{"formula": "tetragonal ThNiSi (100)", "sg": "#109", "case": "slab thickness = 8.1 Å", "xc": "DFT (PBEsol)", "calculated bandgap [eV]": 0.0}
{"formula": "La4N2O3", "sg": "C2/m", "case": "(010) surface, 5.5 Å film", "xc": "EV93", "calculated bandgap [eV]": 0.7}
{"formula": "Ta2W4Mo", "sg": "Cm", "case": "(010) surface, 11.2 Å film", "xc": "hybrid DFT (HSE06)", "calculated bandgap [eV]": 0.0}
{"formula": "monoclinic Rb2ScSbTe4", "sg": "#10", "xc": "hybrid DFT (HSE06)", "calculated bandgap [eV]": 1.7}
{"formula": "cubic NpTe", "sg": "#221", "xc": "hybrid DFT (HSE06)", "calculated bandgap [eV]": 0.0}
{"formula": "cubic Ti4Rh4AsP3", "sg": "#215", "xc": "hybrid DFT (HSE06)", "calculated bandgap [eV]": 1.7}
{"formula": "monoclinic Rh2Ga5 (001)", "sg": "#15", "case": "slab thickness = 10.7 Å", "xc": "hybrid DFT (HSE06)", "calculated bandgap [eV]": 0.0}
{"formula": "tetragonal Li2HgSiSe4", "sg": "#121", "xc": "EV93", "calculated bandgap [eV]": 1.7}